DFT results

harmonic transition-state theory on optB88-vdW//rev-vdW-DF2 run on reaction Rh(CH2CHCHCH2)(Cp)* → Rh(CH2CHCHCH2)* + (Cp)* on Rh(111) precovered with 1.9 (Cp) per nm², simulation cell of 1.57 nm² in the surface plane (remark: the same calculation in rev-vdW-DF2 missed its lab check on clean surfaces' barriers; an adsorbate's ring lies on the surface, and has nearly left its metal; an adsorbed state may be short-lived; no saddle, as the path falls straight to the products; may be too fast, as any rise to the separated fragments isn't counted) finished: log₁₀ of the forward rate constant k_f (s⁻¹) at 200 °C = 12.7, log₁₀ of the forward rate constant k_f (s⁻¹) at 300 °C = 12.7, log₁₀ of the forward rate constant k_f (s⁻¹) at 400 °C = 12.7